Calculated properties

asymmetric Σ3 (11 11 -4)/(1 1 16) grain boundary with a [1-10] tilt axis in bcc W
functional: LAK + Landauer transport
remark: the same calculation in r2SCAN missed its lab check
Sharvin-corrected specific resistance: 2.04 fΩ m²
average reflection probability R for electrons incident from the (11 11 -4) grain: 58.7 %
average reflection probability R for electrons incident from the (1 1 16) grain: 61.9 %
Landauer conductance per unit area: 0.2962 ×10¹⁵ S/m²

fcc Cu(111) / 4 atomic planes of fcc Al(111) / fcc Cu(111) junction, layers given from bottom to top, coincidence supercell of 9:7:9 surface cells, strain ≤ 1%, close-packed directions rotated by 19° then 19° from one crystal to the next, both leads in the same orientation
functional: PBEsol + Landauer transport
remark: the same calculation in r2SCAN missed its lab check on sharp joins of pure metals; an idealized interface
Sharvin-corrected specific resistance: 0.183 fΩ m²
mean probability of electron backscattering at the interface: 16.9 %
Landauer conductance per unit area: 0.9228 ×10¹⁵ S/m²

bcc Mo(110) / bcc W(110) junction, the lowest in energy of 3 small samples, listed from the bottom up, strained by up to 0.3%, close-packed rows parallel, with about 25% of the atoms exchanged at random between the two interfacial planes
functional: PBEsol + Landauer transport
remark: the same calculation in r2SCAN missed its lab check on sharp joins of pure metals; the mixing is imposed, and needn't be stable
Sharvin-corrected specific resistance: 0.254 fΩ m²
electron reflection coefficient R (mean), bottom Mo side incidence: 32.0 %
1 − T̄ for electrons incident from the upper W (T̄ = mean transmission probability): 8.93 %
Landauer conductance per unit area: 0.8045 ×10¹⁵ S/m²

C54 TiSi2(001) / 7.7 C atoms per nm² / bcc Mo(110) junction, stacking order from bottom to top, 4:11 coincidence of surface cells, maximum strain 2%, 13° twist between close-packed rows of successive crystals, axes chosen so that a < b < c
functional: LAK + Landauer transport
remark: the same calculation in r2SCAN missed its lab check on sharp joins of pure metals; an idealized interface; a lower structure may exist
Sharvin-corrected specific resistance: 2.02 fΩ m²
average electron backscattering probability at the interface for incidence from the lower TiSi2: 45.2 %
1 − T̄ for electrons incident from the upper Mo (T̄ = mean transmission probability): 73.4 %
Landauer conductance per unit area: 0.2929 ×10¹⁵ S/m²

Σ3 (11-1)/(-1-15)[1-10] asymmetric tilt grain boundary in L12 Al3Sc
functional: r2SCAN + Landauer transport
remark: this method missed its lab check on pure metals' clean boundaries
Sharvin-corrected specific resistance: 2.16 fΩ m²
average reflection probability R for electrons incident from the (11-1) grain: 53.4 %
average reflection probability R for electrons incident from the (-1-15) grain: 56.1 %
Landauer conductance per unit area: 0.2536 ×10¹⁵ S/m²

Mo/MoO2/Mo via interface, bcc (110) on both sides, with ≈10 Å of melt-quenched MoO2, 3-sample average of small cells, stacking order bottom to top, parallel close-packed rows
functional: r2SCAN + Landauer transport
remark: this method missed its lab check on sharp joins of pure metals; a learned potential made the glass; the film has reacted with the leads
Sharvin-corrected specific resistance: 17.8 fΩ m²

the Σ11 (995)/(-3 -3 13)[1-10] asymmetric tilt grain boundary in fcc Al
functional: PBEsol + Landauer transport
remark: the same calculation in r2SCAN missed its lab check; a lower structure may exist
Sharvin-corrected specific resistance: 0.354 fΩ m²
average reflection probability R for electrons incident from the (995) grain: 33.2 %
average reflection probability R for electrons incident from the (-3 -3 13) grain: 35.9 %
Landauer conductance per unit area: 0.9772 ×10¹⁵ S/m²

the asymmetric 60° grain boundary (1 2 0)/(-1 5 0) in C54 TiSi2, with a the shortest axis and c the longest
functional: PBEsol + Landauer transport
remark: the same calculation in r2SCAN missed its lab check on pure metals' clean boundaries
Sharvin-corrected specific resistance: 1.96 fΩ m²
average reflection probability R for electrons incident from the (1 2 0) grain: 55.6 %
average reflection probability R for electrons incident from the (-1 5 0) grain: 54.1 %
Landauer conductance per unit area: 0.2800 ×10¹⁵ S/m²